Within ωB97M-V//ωB97X-D3(BJ), gaseous InMe2(Me-amd) (name: (N,N'-dimethylacetamidinato)dimethylindium) (remark: not checked against measurements) is found to have an ionisation energy (vertical) of 7.52 eV and an adiabatic ionisation potential (AIP) of 7.16 eV. gaseous ZnCl2(NHMe2) (name: dichloro(dimethylamine)zinc) was studied in ωB97M-V//ωB97X-D3(BJ) (remark: not checked against measurements), where its ionisation energy (vertical) equals 10.33 eV, its first adiabatic ionization energy (cation fragmented but still loosely held together) equals 8.88 eV, its adiabatic electron affinity Eea equals 0.43 eV and its E(neutral) − E(anion) at the anion's equilibrium geometry equals 1.73 eV.